Simulation summary

Ni8Zn (space group P-1) by r2SCAN+rVV10 -> mass density 9.29 g/cc, E_compound − E_competing phases 18 meV per atom, cohesive energy 4.59 eV/atom, DOS at the Fermi level 1.05 per eV per atom
ZrTi (space group Pmma) by DFT-r2SCAN -> mass density 5.67 g/cc, cohesive energy 5.14 eV/atom, DOS at the Fermi level 0.905 per eV per atom
LaCu5Sn (space group P6_3/mmc) by DFT-r2SCAN -> mass density 8.49 g/cc, E_compound − E_competing phases 35 meV per atom, cohesive energy 4.06 eV/atom, DOS at the Fermi level 0.38 per eV per atom
TaRh31 (space group Pm-3m) by DFT-r2SCAN -> mass density 12.65 g/cc, E_compound − E_competing phases 16 meV per atom, cohesive energy 5.56 eV/atom, DOS at the Fermi level 1.23 per eV per atom
GaSiTe (space group R-3m) by DFT-r2SCAN -> mass density 4.53 g/cc, E_compound − E_competing phases 29 meV per atom, cohesive energy 3.52 eV/atom
Y3PtAl3Ge2 (space group P-62m) by DFT-r2SCAN -> mass density 6.42 g/cc, E_compound − E_competing phases -10 meV per atom, cohesive energy 5.05 eV/atom, DOS at the Fermi level 0.44 per eV per atom
Hf2Ta2C3Cl (space group R3m), no spin by DFT-r2SCAN -> mass density 10.79 g/cc, cohesive energy 7.45 eV/atom, DOS at the Fermi level 0.741 per eV per atom
Sc6N5 (space group C2/m) by DFT-r2SCAN -> mass density 4.09 g/cc, E_compound − E_competing phases -18 meV per atom, cohesive energy 6.37 eV/atom, DOS at the Fermi level 0.20 per eV per atom
Ta2Mn3Ru (space group P6_3/mmc) by DFT-r2SCAN -> mass density 12.15 g/cc, E_compound − E_competing phases 21 meV per atom, cohesive energy 5.50 eV/atom, DOS at the Fermi level 0.74 per eV per atom
LiNb2CS2 (space group P3m1), NSP calculation by DFT-r2SCAN -> mass density 4.91 g/cc, cohesive energy 5.82 eV/atom, DOS at the Fermi level 0.223 per eV per atom
Th5Pb3Ge (space group P6_3/mcm) by DFT-r2SCAN -> mass density 11.44 g/cc, E_compound − E_competing phases -44 meV per atom, cohesive energy 5.30 eV/atom, DOS at the Fermi level 0.72 per eV per atom
NbS2Br2 (space group C2/m) by r2SCAN+rVV10 -> mass density 4.32 g/cc, E_compound − E_competing phases -49 meV per atom, cohesive energy 4.16 eV/atom